Calculated properties

formula & system & theory & remark & result \\
\hline
parallel bilayer of MoSi2N4 sliding from AbBcBbA BcCaCcB to AbBcBbA CaAbAaC stacking & sites lettered from the bottom, anions in capitals & HSE06-D3(BJ) on r2SCAN+rVV10 geometries & not checked against measurements & change in the electrostatic potential step (top vacuum minus bottom vacuum) -251.1 mV; reversible 2D polarisation P$_{⊥}$ (half the absolute change in perpendicular dipole moment per unit area) 1.112 pC/m \\
Ru(Me-amd)2(CO)2 adsorbed on Ru(0001) precovered with 12.6 Si per nm² & 1.59 nm² cell, Me-amd: N,N'-dimethylacetamidinate & optB88-vdW//rev-vdW-DF2 & the same calculation in rev-vdW-DF2 missed its lab check on clean surfaces; the surface itself rearranges; an adsorbed state may be short-lived; the layer has a lower arrangement that the search missed; the search may have missed a lower arrangement of the layer & adsorption energy E$_{ads}$ (negative = bound) -1.13 eV \\